Computed values

When the gas-phase dissociative electron attachment e⁻ + SiBr4 → SiBr3⁻ + Br is calculated with ωB97M-V//ωB97X-D3(BJ) (remark: not checked against measurements), the thermochemical threshold at 0 K is 0.54 eV.